Computed values

[GGA-PBEsol] pyrite-type palladium pernitride (space group Pa-3): longitudinal acoustic velocity (polycrystalline average) = 4.844 km s⁻¹, S-wave velocity of the polycrystalline material = 3.295 km s⁻¹, θD^el = 502.9 K
[SevenNet-0 (machine-learned potential)] TiNbGe (space group Pmm2) (remark: without LO-TO splitting): maximum zone-center phonon frequency (no LO-TO splitting) = 278 1/cm